Simulation summary

Formula	Space group	Theory	Remark	Result
Sr3Pd4Al4	#71	DFT-r2SCAN	metallic, and in good metals electrons carry most of the heat	K/μ 2.39; vl 4.51 km/s; transverse elastic wave velocity vt 2.34 km/s; Debye sound velocity vD 2.62 km/s; Debye temp. 282 K; κL,min 0.67 W/m·K
RbAgO2	#63	r²SCAN shifted to the HSE06 gap	-	E_onset (direct absorption, α = 1/μm) 3.27 eV; theoretical offset of the absorption onset above the band gap 0.51 eV; E_onset (direct absorption, α = 10/μm) 3.88 eV; linear absorption coefficient (direct transitions, 589 nm) 0.00 per μm; ideal solar cell efficiency η (thickness L = 0.5 μm, direct absorption) 1.9 %